DFT results

Ag₂In₂SeTe₃ (Pm), Pm ordered phase, 58% dissimilar pairs; r²SCAN+rVV10 (remark: doubtful: it includes the strain energy of another functional's geometry); formation energy per atom: -0.33 eV atom⁻¹